1. ZrTa$_4$Mo (Amm2, No. 38), +3% biaxial strain in the (010) plane: r²SCAN longest Ta bond length in the first coordination shell 3.615 Å, strain perpendicular to the (010) plane -3.847 %
2. TaMo$_3$ (Immm, No. 71), -2% uniaxial strain along [001]: r²SCAN longest Ta bond length in the first coordination shell 2.782 Å, mean strain normal to the load axis 0.663 %
3. NiTa2Cl12 (P-1): r²SCAN+rVV10 longest Ta bond length in the first coordination shell 2.473 Å
4. PtTa2S4Se2 (C2/m), at 1.5 GPa: r²SCAN+D3(BJ) longest Ta bond length in the first coordination shell 2.610 Å, relative change in volume ΔV/V$_0$ -3.467 %
5. Ta$_3$Mo$_5$ (Imm2, No. 44), +2% biaxial strain in the (100) plane: r²SCAN longest Ta bond length in the first coordination shell 3.309 Å, strain perpendicular to the (100) plane -1.293 %
6. ditantalum pentoxide (Pmmn, No. 59), +1% uniaxial strain along [100]: PBEsol longest Ta bond length in the first coordination shell 2.185 Å, mean strain normal to the load axis -0.285 %
7. HfTaNbWC$_4$ (Cm, No. 8), -0.5% uniaxial strain along [001]: r²SCAN longest Ta bond length in the first coordination shell 2.248 Å, mean strain normal to the load axis 0.118 %
8. Ta$_3$Ru$_4$Cu (Pmmm, No. 47): r²SCAN longest Ta bond length in the first coordination shell 3.232 Å
9. tantalum digermanide (Pnma, No. 62), +1.5% uniaxial strain along [100]: r²SCAN longest Ta bond length in the first coordination shell 2.906 Å, mean strain normal to the load axis -0.380 %
10. LaTaO4 (Pbca), +2.4% biaxial strain in the (001) plane: HSE06 longest Ta bond length in the first coordination shell 2.162 Å, strain perpendicular to the (001) plane -2.345 %
11. Zr$_2$CrWTa$_4$C$_8$ (P$\bar{1}$, No. 2), +1.5% biaxial strain in the (001) plane: r²SCAN longest Ta bond length in the first coordination shell 2.307 Å, strain perpendicular to the (001) plane -0.842 %
12. Hf3TaS2Te5Se (Pm), -3% biaxial strain in the (010) plane: r²SCAN+D3(BJ) longest Ta bond length in the first coordination shell 2.815 Å, strain perpendicular to the (010) plane 1.014 %